* TmPd2Sn (#225), (110) facet, 4.7-Å-thick slab: GGA-PBEsol avg. NN distance rNN 2.727 Å, geometric slab thickness excluding atomic radii 2.998 Å, shortest interatomic distance 2.705 Å
* LaPt4Ni (#162), point defect Ga_Pt (6-fold site), 1 in every 24 substituted: r²SCAN average DOS within approximately ±0.4 eV of the Fermi level 0.706 states/eV per atom
* Zr7CN6 (#12), point defect Va_Zr× (site 1 of 4), 42 atoms per supercell: HSE average DOS within approximately ±0.4 eV of the Fermi level 0.221 states/eV per atom
* La3RuTe (C2/m): GGA-PBEsol formation enthalpy -0.72 eV atom⁻¹
* Nb2Se3Te (#187), point defect Va_Te×, 36-atom host supercell, chemical potentials taken from the elemental phases: HSE06+D3(BJ) (remark: doubtful: it includes the strain energy of another functional's geometry) E_form 1.61 eV
* SnGe5N8 (#82), point defect Va_N× (next to 3 Ge), 28-atom host supercell, chemical potentials taken from the elemental phases: MACE-MPA-0 (machine-learned potential) E_form 1.42 eV
* CsRb4I5 (#71), point defect Se_I (site 1 of 3), 1 in every 15 substituted: r2SCAN+D3(BJ)-ATM net magnetic moment of the simulation cell (spin only) 1 μ_B, largest on-site spin moment 0.863 μ_B
* CaTiF5 (#15): HISS (remark: doubtful) calculated maximum bandgap in the neighbourhood of the Fermi energy 4.835 eV
* tin(II) iodide (SnI2) (#12), 2D slab, 1 monolayer: r2SCAN+rVV10 avg. NN distance rNN 3.186 Å, thickness d from the bottommost to the topmost atom 3.730 Å, lattice parameter a 4.474 Å
* hexagonal tungsten trioxide (#193), point defect F_O (next to 1 W), 1 in every 18 substituted: HSE (remark: doubtful: it includes the strain energy of another functional's geometry) energy of substitution -0.60 eV
* MgNbRuAl (#216), (110) facet, 8.8-Å-thick slab: r2SCAN+rVV10 workfunction 4.27 eV
* Te6As7P (#6): DFT-LDA (remark: doubtful: it includes the strain energy of another functional's geometry) formation enthalpy 0.04 eV atom⁻¹